Calculated properties

Compound & Symmetry & Case & Functional & Remark & Formation energy [eV] \\
\hline
SnGe7 & #115 & neutral Ge vacancy (V(Ge)) (site 3 of 4), 32-atom cell, Ge-rich growth conditions & GGA-PBEsol & doubtful & 2.14 \\
Y5NiPb3 & P63/mcm & neutral Y-on-Ni antisite, 36-atom cell, from the pure elements & r²SCAN & - & 2.07 \\